According to LAK, MgZnO2 in P3m1 (P3m1 order with 17% unlike pairs) has a theoretical E_g of 2.04 eV. As measured, Mg0.5Zn0.5O (alloy) has a band gap of 4.5 eV (film, metastable solid solution).
At the PBE+D3(BJ) level, ordered Mg0.5Hg0.5I2 in P-4m2, #115 shows a theoretical E_g of 1.75 eV.
According to HSE06+D3(BJ)-ATM, Ba3ZrTi2O9 in Amm2, #38 (-1% equibiaxial strain in (001)) has a theoretical E_g of 3.61 eV.
According to DFT (LDA), GeSi2O6 in C222 has a theoretical E_g of 4.61 eV.
According to PBE0@PBE, CdZnSn2O6 in R3 (-1% biaxial strain in the (0001) plane) has a theoretical E_g of 3.46 eV.
According to DFT (r2SCAN), B1 indium(III) nitride has a theoretical E_g of 0.43 eV. In the lab, InN (phase not stated) shows a band gap of 0.7 eV (typical value).
At the DFT-PBE level, LaBiAl2O6 in I-42m (at 1.5 GPa) shows a theoretical E_g of 2.56 eV.
According to DFT (LDA), Mo4SSe7 in P3m1 (-1% biaxial strain in the (0001) plane) has a theoretical E_g of 0.55 eV.